Simulation summary

Q: What does HSE06+D3 give for AsBrTe (P6<sub>3</sub>mc, #186)?
A: The density is 5.476 g/cm³, the mean distance to the nearest neighbour is 2.790 Å, the lattice constant a is 3.915 Å, the lattice constant c is 12.90 Å and the mean distance from the Br site to its 3 nearest neighbours is 2.869 Å.

Task: estimate the r2SCAN meta-GGA result for ordered SrBr<sub>1.75</sub>Cl<sub>0.25</sub> (P-43m, #215).
Answer: density 3.939 g/cm³, mean distance to the nearest neighbour 3.173 Å, lattice constant a 7.359 Å, mean distance from Cl to its 4 nearest neighbours 3.144 Å and mean distance from Br to its 4 nearest neighbours 3.193 Å

Task: estimate the r2SCAN meta-GGA result for BaBiCaF (P4/nmm, #129).
Answer: density 5.496 g/cm³, mean distance to the nearest neighbour 2.950 Å, lattice constant a 4.994 Å and mean distance from the Ca site to its 8 nearest neighbours 3.354 Å

Q: What does r2SCAN meta-GGA give for Ir<sub>6</sub>RuV (P4/mmm, #123)?
A: The density is 19.45 g/cm³, the mean distance to the nearest neighbour is 2.695 Å, the lattice constant a is 5.401 Å, the lattice constant c is 3.821 Å and the mean distance from the V site to its 12 nearest neighbours is 2.697 Å.

Task: estimate the r2SCAN meta-GGA result for GaGeLa<sub>2</sub> (Fm-3m, #225).
Answer: density 6.541 g/cm³, mean distance to the nearest neighbour 3.260 Å, lattice constant a 7.528 Å and mean distance from the Ga site to its 8 nearest neighbours 3.260 Å

Task: estimate the r2SCAN meta-GGA result for C<sub>3</sub>SiTi<sub>4</sub> (Pmm2, #25).
Answer: density 4.285 g/cm³, mean distance to the nearest neighbour 2.104 Å, lattice constant a 3.009 Å, lattice constant b 6.162 Å, lattice constant c 5.343 Å and mean distance from the Ti site to its 6 nearest neighbours 2.318 Å
When C3SiTi4 (P63/mmc) is measured, the density is 4.59 g/cm³ (theoretical density from lattice parameters).

Task: estimate the r2SCAN meta-GGA result for CsLuScF7 (Amm2).
Answer: density 5.084 g/cm³, mean distance to the nearest neighbour 2.193 Å, lattice constant a 4.227 Å, lattice constant b 6.702 Å, lattice constant c 11.20 Å and mean distance from Sc to its 7 nearest neighbours 2.107 Å

Task: estimate the r2SCAN meta-GGA result for Bi<sub>2</sub>Mn<sub>2</sub>Sr (P-3m1, #164) (remark: not the ground state).
Answer: density 6.602 g/cm³, mean distance to the nearest neighbour 2.998 Å, lattice constant a 4.743 Å, lattice constant c 7.947 Å and mean distance from the Sr site to its 6 nearest neighbours 3.426 Å